First-principles data

polar orthorhombic (Pca21) Hf0.5Zr0.5O2 with Sc on 6.25% of the cation sites and compensating vacancies on 1.56% of the O sites, (001) film at 0% biaxial strain, one quasi-random Hf15Zr15Sc2O63 cell / HSE06 on r²SCAN+rVV10 geometries (remark: not checked against measurements) / calculated band gap (counting any defect levels): 5.02 eV
tetragonal (P42/nmc) ZrO2 with Sr on 3.12% of the cation sites and compensating vacancies on 1.56% of the O sites, clamped to the polar phase's (111) plane at -1% biaxial strain, in its own lowest orientation, one quasi-random Zr31SrO63 cell / HSE06 on r²SCAN+rVV10 geometries (remark: not checked against measurements) / calculated band gap (counting any defect levels): 5.57 eV
otherwise clean GaAs(001)-β2(2×4) surface, reaction AsH2* + H* → AsH* + H2(g) (elimination from an adsorbed fragment; the group's H leaves with the other site's H) at a threefold atom at the trench's edge and the dimer atom that it bears (Ga-AsH2 and As-H), 2.55 nm² cell / RPBE//r²SCAN+rVV10 (remark: not checked against measurements) / activation barrier: 1.62 eV
bare Mo(110) slab, reaction MoCl5 → MoCl4* + Cl* at a full inhibitor layer of hexafluoroacetylacetone (enol) (bound by Hhfac → C5HO2F6* + ½ H2; 2.6 per nm²), 1.54 nm² cell, gas at 10 Pa / transition-state theory on r²SCAN+rVV10 (remark: not checked against measurements; from a constrained structure, not a true saddle; the product can fall back, so it assumes a further step that takes 1 s; the top may be a constrained point on the way into the layer; with estimated vibrations) / log₁₀ of the net reaction rate per surface site (s⁻¹) at 250 °C, side reactions ignored: -3.0 / log₁₀ of the net reaction rate per surface site (s⁻¹) at 400 °C, side reactions ignored: -5.0 / log₁₀ of the net reaction rate per surface site (s⁻¹) at 550 °C, side reactions ignored: -6.6
the aqueous cleavage of the Si-N bond of Si(NHSiH3)3-NH2 (a cluster model of silicon nitride) by H2PO4⁻, 3 further explicit waters, etchant at 1 mol/L, associative path / B3LYP-D4/C-PCM (remark: this method missed its lab check; ωB97M-V's Si-N barriers are far below those from measured etch rates) / rise in G at 25 °C evaluated between the same two points as the ωB97M-V barrier: 42.1 kJ/mol
As in place of one Ti atom in the top plane of the Si/Ti-terminated C54-TiSi2(131) surface, axes a < b < c / RPBE on rescaled rev-vdW-DF2 geometries (remark: the same calculation in rev-vdW-DF2 missed its lab check on pure metals; metastable, as the impurity lies lower away from the site) / substitutional impurity formation energy (μ_As set by gaseous AsH₃ minus 3/2 H₂, μ_Ti by bulk solid Ti): 0.80 eV / solute segregation energy (zero at the corresponding site 4.6 Å deep, negative where this site is more stable): -2.72 eV
GeI⁺ + Br + 2e⁻ channel in electron ionization of gaseous GeBrI / r²SCAN-D4//ωB97X-D3(BJ) (remark: not checked against measurements) / thermochemical threshold at 0 K: 10.73 eV
gaseous Ni(acac)2, name: bis(acetylacetonato)nickel / ωB97M-V//ωB97X-D3(BJ) (remark: a ground state's spin is unsure; spin-contaminated) / cation relaxation energy (E_relaxed − E_neutral geometry): -0.13 eV / E(anion, optimized) − E(anion, neutral geometry): -0.48 eV
a-In-Ga-O (cation ratio In:Ga = 3:1), O atom (neighbours Ga at 1.86 Å (which has 4 O), In at 2.11 Å (5 O), In at 2.12 Å (6 O); 3.4 Å from the defect) at an O vacancy holding one H (charge -1; as H on metal; the missing O was bonded to 3 In and 1 Ga; nearest metals Ga at 1.6 Å, In at 2.3 Å, In at 2.6 Å, In at 3.0 Å and In at 3.6 Å) / HSE06 ΔSCF on r²SCAN geometries (remark: not checked against measurements; a learned potential made the glass; it may ionize in a larger cell; metals trap two of the electrons, and in HSE06 such forms are almost never as stable as charge +1; without the cell's charged background, about 0.2 eV higher per unit of positive charge) / EB(O 1s) − ⟨EB(O 1s, defect-free film)⟩: 0.09 eV
loss of F⁻ from SiH₃F on gas-phase electron attachment to leave neutral SiH₃ / ωB97M-V//ωB97X-D3(BJ) (remark: not checked against measurements) / thermochemical threshold at 0 K: 3.11 eV
gas-phase dissociative ionization e⁻ + PtMe3(OH) → PtMe2(OH) + CH3⁺ + 2 e⁻ / r²SCAN-D4//ωB97X-D3(BJ) (remark: not checked against measurements) / thermochemical threshold at 0 K: 12.08 eV
the aqueous equilibrium [Al(HO2)(H2O)5]²⁺ + HO2⁻ ⇌ [Al(HO2)2(H2O)4]⁺ + H2O, ligand, in any protonation state: peroxide / ωB97M-V/SMD//B3LYP-D4 with 12 explicit outer waters plus a DLPNO-CCSD(T) correction found without them (remark: the same calculation in ωB97M-V/SMD missed its lab check; the method's mean absolute error on like measurements is 2.3 log units) / log₁₀ K_bind (25 °C): 3.6